{"formula": "amorphous SiO2 after drying, with 1.4 free OH/nm² and exposed, strained Si centers", "case": "C atom (bonded to 3 H and N; one of 2 alike) of intact adsorbed HNMe2, coverage 0.69 per nm²", "xc": "r²SCAN ΔSCF on r²SCAN+rVV10 geometries", "remark": "not checked against measurements; one small patch, and a learned potential made the glass; the surface is metastable, as it has a lower form", "core-level C 1s binding-energy shift (relative to C bonded to 3 H and N in gaseous HNMe2) [eV]": 1.14, "initial-state part of the C 1s shift (relative to C bonded to 3 H and N in gaseous HNMe2) [eV]": 1.98, "final-state (screening) part of the C 1s shift (relative to C bonded to 3 H and N in gaseous HNMe2) [eV]": -0.84}